Calculated properties

Crystal; Symmetry; Theory; Result
Y₃Ni₂Zn; No. 123; r²SCAN; "mean Bader basin volume (Y) 16.3 Å³; mean Bader basin volume (Ni) 23.6 Å³; mean Bader basin volume (Zn) 25.4 Å³"
Zr2RhAu; P4/mmm; r²SCAN; resistivity times mean free path along worst axis 35.7 ×10⁻¹⁶ Ω m²
V3TeCl7; P3m1; r2SCAN+U+rVV10 shifted to the HSE06 gap; "refractive index at 589 nm (across c) 2.71; refractive index at 589 nm (along c) 2.31"
Ba₂YMn₂F₁₁; No. 145; r2SCAN+U; "electrons per atom (filled shells, Ba 5p) 5.9; band centre from the valence band top (filled shells, Ba 5p) -11.21 eV; electrons per atom (filled shells, Y 4d) 1.0; band centre from the valence band top (filled shells, Y 4d) -5.12 eV; electrons per atom (filled shells, Mn 3d) 5.1; band centre from the valence band top (filled shells, Mn 3d) -2.16 eV"